With r2SCAN+rVV10 with HSE06 band edges, we obtain for Co on the Sb site in orthorhombic antimony selenide (space group Pnma) (4c site (0.36, 0.25, 0.96)) an unpaired-spin count for q = +1 of 3, an unpaired-spin count for q = 0 of 0.00, an unpaired-spin count for q = -1 of 3, an unpaired-spin count for q = -2 of 2 and an unpaired-spin count for q = -3 of 1. With r2SCAN with HSE06 band edges, we obtain for a S-on-In antisite in tetragonal indium sulfide (16h site at (0, 0.02, 0.67)) (remark: further charges may be stable) an unpaired-spin count for q = +1 of 0.00 and an unpaired-spin count for q = 0 of 1. Calculations on N on Se's site in Cu2Al2Se3S (space group C2) (site 4c at 0.25 0.73 0.75) with r2SCAN with HSE06 band edges (remark: further charges may be stable) yield an unpaired-spin count for q = 0 of 1 and an unpaired-spin count for q = -1 of 0.00. With r2SCAN with HSE06 band edges, we obtain for K on the Ba site in double perovskite ScBa2SbO6 (remark: further charges may be stable) an unpaired-spin count for q = 0 of 1 and an unpaired-spin count for q = -1 of 0.00. With r2SCAN with HSE06 band edges, we obtain for a vanadium-on-La antisite in tetragonal lanthanum vanadate (space group I4_1/amd) an unpaired-spin count for q = +2 of 0.00, an unpaired-spin count for q = +1 of 1, an unpaired-spin count for q = 0 of 2 and an unpaired-spin count for q = -1 of 3. Calculations on O vacancy in BaMgO2 (space group P4/nmm) (site 2a at 0.75 0.25 0) with r2SCAN with HSE06 band edges (remark: further charges may be stable) yield an unpaired-spin count for q = +2 of 0.00, an unpaired-spin count for q = +1 of 1 and an unpaired-spin count for q = 0 of 0.00. With r2SCAN with HSE06 band edges, we obtain for a Si-on-Al antisite in anorthite (CAS2) (space group P-1) (Wyckoff site 2i, x = 0.38, y = 0.43, z = 0.81) an unpaired-spin count for q = +1 of 0.00, an unpaired-spin count for q = 0 of 1 and an unpaired-spin count for q = -1 of 0.00. Calculations on Se on As's site in Na3AsS3 (space group P213) with r2SCAN with HSE06 band edges (remark: further charges may be stable) yield an unpaired-spin count for q = +1 of 0.00, an unpaired-spin count for q = 0 of 1 and an unpaired-spin count for q = -1 of 0.00.